SiH₃OC(CH₃)(CHC(CH₃)(O))(a) fragmentation to acac(a) + SiH₃(a) on (111)-oriented CoSi₂ with a terminating layer of Si, acac: acetylacetonate | RPBE//rev-vdW-DF2 (remark: not checked against measurements; a lower, chelated state may have been missed) | ΔE_r (each adsorbed species calculated separately): -0.85 eV
the reaction Al(CH3CH(CH2)CH3)F2* → Al(CH3CH(CH2)CH3)F* + F* on Al/Co-terminated CoAl(110) | r2SCAN+rVV10//rev-vdW-DF2 (remark: this method puts whole depositions too far uphill; the slab's lower magnetic state isn't used) | ΔE_r (each adsorbed species calculated separately): 0.56 eV
the reaction Ti(CH3CH(CH3)O)3(NH2)* + H* → Ti(CH3CH(CH3)O)2(NH2)* + CH3CH(CH3)OH* on N/Ti-terminated TiN(100) | rev-vdW-DF2 (remark: this method puts whole depositions too far uphill) | ΔE_r (each adsorbed species calculated separately): 1.58 eV
step-and-terrace 4H-SiC(0001̄) surface, H-covered, with a step height of one bilayer, reaction Cl(g) + H* → HCl(g) (abstraction by a radical) at a surface Si atom at a step's edge, slab model with a 2.62 nm² lateral cell | rev-vdW-DF2//r2SCAN+rVV10 (remark: not checked against measurements; a carrier lies partly on the slab's underside) | E(separated products) − E(separated reactants): -0.74 eV
GeO₂ in non-crystalline form, reaction Ge-O + HF → Ge-F + H-O of one molecule with one Ge-O bond, at one 1.76 Å bond picked as typical, with the attacked Ge bonded to O at 1.74, O at 1.76, O at 1.76 and O at 1.77 Å, and the leaving O to 2 Ge at an angle of 126° to the bond | PBE0-D3(BJ) on r2SCAN+rVV10 geometries (remark: the same calculation in r2SCAN+rVV10 missed its lab check on reaction energies; a learned potential made the glass; the attacked bond doesn't fully break) | ΔE_rxn (vs. free molecule + empty glass, negative = favourable): 0.19 eV
Si₂₈B₆P₄O₇₅ glass (a borophosphosilicate with Si, B and P in the atomic proportions 14:3:2), reaction Si-O + H2O → Si-OH + H-O of one molecule with one Si-O bond, one representative site, d(Si–O) = 1.64 Å, ∠Si–O–Si = 128°, attacked Si bound to 4 O, leaving O to 2 Si | rev-vdW-DF2 on r2SCAN+rVV10 geometries (remark: the same calculation in r2SCAN+rVV10 missed its lab check on reaction energies; the glass is a bond-switching model) | ΔE_rxn (vs. free molecule + empty glass, negative = favourable): 0.13 eV
elementary step SiBrCH₃* + * → CH₃* + SiBr* on Si-terminated Mo₃Si(110) | rev-vdW-DF2 (remark: not checked against measurements) | ΔE_r (each adsorbed species calculated separately): 0.31 eV
the reaction Ta(N(CH3)2)3(NH2)* → Ta(N(CH3)2)3* + NH2* on N-terminated ε-TaN(10-11) | rev-vdW-DF2 (remark: this method puts whole depositions too far uphill) | ΔE_r (each adsorbed species calculated separately): -0.55 eV
hydroxylated m-HfO₂(1̄11), OH_t = 2.3 nm⁻² and OH_br = 2.3 nm⁻² (t = terminal, br = bridging), reaction O-H* + Hf(MeCp)2Me(OMe) → O-Hf(MeCp)2(OMe)* + CH4 (first ligand exchange), slab model with a 1.31 nm² lateral cell | rev-vdW-DF2//r2SCAN+rVV10 (remark: not checked against measurements; other bonds change too) | E(separated products) − E(separated reactants): -2.30 eV | reaction energy ΔE, separated reactants → adsorbed products (before desorption): -2.59 eV | desorption energy of the gaseous product: 0.29 eV
scission of surface-bound CH₂OH into surface-bound CH₂ and OH on the Hf/N termination of HfN(100) | RPBE//rev-vdW-DF2 (remark: not checked against measurements; the program warned about an electronic state) | ΔE_r (each adsorbed species calculated separately): -1.24 eV
reaction PhMe* + O* → cyclo[C(CH2)CHCHCHCHCH]* + OH* on Mo(110) | r2SCAN+rVV10//rev-vdW-DF2 (remark: not checked against measurements) | ΔE_r (each adsorbed species calculated separately): 0.25 eV
the reaction IrH(PF3)2* → Ir(PF3)2* + H* on Al/Ir-terminated IrAl(110) | r2SCAN+rVV10//rev-vdW-DF2 (remark: this method puts whole depositions too far uphill) | ΔE_r (each adsorbed species calculated separately): -0.36 eV
Ta(C₂H₅)Br₄* + H* -> TaBr₄* + C₂H₆* step on the Al-terminated Al₃Ta(110) slab | RPBE//rev-vdW-DF2 (remark: this method puts whole depositions too far uphill) | ΔE_r (each adsorbed species calculated separately): -1.82 eV
bare W(110), reaction Mo(cht)(CO)3 → Mo(cht)(CO)2* + CO* (Mo(cht)(CO)3 = tricarbonyl(cycloheptatriene)molybdenum) at a full inhibitor layer of trimethoxy(propyl)silane (bound by Si(nPr)(OMe)3 → SiC5H13O2* + CH2O* + ½ H2; 2.0 per nm²), 1.48 nm² cell | rev-vdW-DF2//r2SCAN+rVV10 (remark: not checked against measurements; the inhibitors move aside, over an unknown barrier) | reaction energy to the adsorbed products, relative to the separated reactants: -0.61 eV
OH-covered Cu₂O(100) (5.6 bridging OH per nm²), a model for native Cu oxide, reaction AlMe3 → AlMe2* + Me* (AlMe3 = trimethylaluminium), 1.43 nm² of surface per supercell | HSE06-D3(BJ)//r2SCAN+rVV10 (remark: not checked against measurements) | reaction energy with the products still adsorbed and the surface annealed, referenced to the separated reactants: -0.49 eV
amorphous Al2O3 with 7.2 OH per nm², reaction O-H* + InMe3 → O-InMe2* + CH4 (InMe3 = trimethylindium), 1.11 nm² cell | r2SCAN+rVV10 (remark: not checked against measurements; one patch of a glass that a learned potential made; the slab has a lower form) | reaction energy to the adsorbed products, relative to the separated reactants: -2.61 eV | E(separated products) − E(separated reactants): -2.37 eV | desorption energy of the gaseous by-product: 0.24 eV